First-principles data

Compound; Case; Theory; Remark; Result
isolated system of one neutral rubidium atom and one neutral cadmium atom; pair energy minus the sum of the isolated-atom energies, lowest state found; scalar-relativistic PBE0; not checked against measurements; "two-body interaction energy at 0.7 Å separation 893.4 eV; two-body interaction energy at 0.8 Å separation 545.7 eV; two-body interaction energy at 0.9 Å separation 334.0 eV; two-body interaction energy at 1 Å separation 209.8 eV; two-body interaction energy at 1.1 Å separation 136.1 eV; two-body interaction energy at 1.2 Å separation 90.83 eV"
isolated system of one neutral iodine atom and one neutral thallium atom; pair energy minus the sum of the isolated-atom energies, lowest state found; scalar-relativistic Hartree-Fock; "not checked against measurements; lacks spin-orbit coupling, which matters here"; "two-body interaction energy at 1.2 Å separation 158.8 eV; two-body interaction energy at 1.3 Å separation 104.7 eV; two-body interaction energy at 1.4 Å separation 69.92 eV; two-body interaction energy at 1.5 Å separation 47.05 eV; two-body interaction energy at 1.6 Å separation 31.69 eV; two-body interaction energy at 1.8 Å separation 13.89 eV"